Ti5Si4 (space group P4_12_12)
functional: r²SCAN
density: 4.30 g/cm³
energy above competing phases: -21 meV/atom
cohesive energy: 5.50 eV/atom
states at Fermi level: 0.60 per eV per atom
measured: density 4.25 g/cm³ (tetragonal)

orthorhombic nickel arsenate (131) surface
functional: r2SCAN+U+rVV10
surface energy: 1.42 J/m2

CaAsS3 (space group C2/m)
functional: r2SCAN+rVV10
formation energy: -0.98 eV/atom

BaPdGa2Ge (103) surface (space group I4mm)
functional: r²SCAN
remark: on the Ga side of (103), with the saddle 0.27 eV below the gas
barrier to splitting gaseous H2O in r2SCAN: 0.00 eV

BaFeF5 (space group P2_12_12_1)
functional: r2SCAN+rVV10
shear modulus: 26 GPa
Young's modulus: 67 GPa

NiGa7Si8O28 (11-1) surface (space group P1)
functional: r²SCAN
remark: may be polar
surface energy: 1.17 J/m2

zinc thiogallate (space group P-42m)
functional: r²SCAN
volume: 20.7 Å³/atom

LuMoO4 (space group C2/c)
functional: r²SCAN
formation energy: -2.89 eV/atom

Li2B (010) surface (space group Cmcm)
functional: r²SCAN
work function: 3.78 eV

ZnBeO2 (space group I-42d), point defect Va_Zn^{0}, Zn-rich
functional: r2SCAN+rVV10
formation energy: 6.15 eV

strontium lanthanum aluminate (space group P2_12_12_1)
functional: r²SCAN
volume: 14.3 Å³/atom

Hf3B4 (space group Immm)
functional: r2SCAN+rVV10
net magnetic moment: 0.00 μB/atom

ErMo2Al4 (space group I4/mmm)
functional: r²SCAN
shear modulus: 94 GPa
Young's modulus: 232 GPa

Li2CaGeSe4 (space group I-42m), neutral Se vacancy, Se-rich
functional: r²SCAN
formation energy: 1.90 eV

BaZn11 (411) surface (space group I4_1/amd)
functional: r²SCAN
surface energy: 1.07 J/m2

Cd2ZnSe2S (space group Cmc2_1), point defect Co_i
functional: r2SCAN+rVV10
remark: may include the filling of a band
binding energy of one added Co atom: -2.81 eV

ScZr2Ga2 (space group P4/mbm), (100) surface
functional: r²SCAN
surface energy: 1.74 J/m2

HfTeSe4 (space group Cmc2_1)
functional: G₀W₀@r2SCAN
calculated band gap by G0W0: 0.79 eV

ScZrO2 (space group R-3m), spin-paired calculation
functional: r²SCAN
volume: 11.6 Å³/atom

BeSiAsP (space group Cc), point defect Be_Si
functional: the study of a defect (r2SCAN, against HSE06's band edges)
defect's formation energy in mid-gap, under the growth that favours it: 0.72 eV

ScGe2 (space group Cmcm), (151) surface
functional: r2SCAN+rVV10
surface energy: 1.34 J/m2

V2Ru3Si (space group P-3m1)
functional: r²SCAN
net magnetic moment: 0.00 μB/atom

Ge3P4 (space group P-43m)
functional: r2SCAN+rVV10
density-of-states mass of the electrons: 0.50 mₑ
density-of-states mass of the holes: 2.68 mₑ
electrons' least distance to the next band, among the states near their edge: 0.00 eV
electron mass in the lightest direction: 0.31 mₑ
electron mass in the heaviest direction: 0.31 mₑ
distance from the electrons' edge to the other spin's: 0.00 eV

monocalcium aluminate (space group P2_1)
functional: r2SCAN+U, scaled to measurement
energy of Mn²⁺'s emission from r2SCAN+U: 2.09 eV